We ran SevenNet-0+D3(BJ) (machine-learned potential) on In2Ga6Se5S3 [P3m1] and found that its C44 is 7.00 GPa and its polycrystalline Poisson's ratio ν (Hill average) is 0.295. When rhombohedral BiGa₂InO₆ [R3̄] (ordered R3̄ structure with 0% unlike-atom pairs) is calculated with DFT-r2SCAN (remark: doubtful: it includes the strain energy of another functional's geometry), the total energy with respect to the R3-ordered phase is -30.24 meV per atom. When Fe3AlC [Pm-3m] (on the lattice of Ti3AlC) is calculated with PET-OMat-S (machine-learned potential), the lowest optical phonon frequency at Γ (imaginary shown as negative) is 71.83 cm^-1. We ran DFT-PBEsol on rhombohedral O₃WZn [R3̄c] (+1% [112̄0] uniaxial strain) and found that its V/N is 10.5 Å³ per atom. We ran MACE-MPA-0 (machine-learned potential) on tetragonal Br₂O₅Ru₂Sr₃ [I4/mmm] (remark: without LO-TO splitting) and found that its maximum zone-center phonon frequency (no LO-TO splitting) is 496 cm^-1. When monoclinic CoNi₃Pt₂ [Cm] ((100) in-plane biaxial strain of +2.4%) is calculated with DFT-PBEsol, the computed bandgap energy is 0.00 eV. When trigonal MoN₂Zr [P3̄m1] is calculated with PET-OMat-S (machine-learned potential), the C44 is 183.3 GPa, the polycrystalline Poisson's ratio ν (Hill average) is 0.261, the isotropic aggregate VP is 7.552 km/s, the polycrystalline transverse sound velocity is 4.295 km/s and the Debye temperature from elastic constants is 635.5 K. We ran DFT-r2SCAN on Pb2HfSnO6 [P4/mmm] (remark: doubtful: it includes the strain energy of another functional's geometry) and found that its ΔEf is -2.25 eV/atom.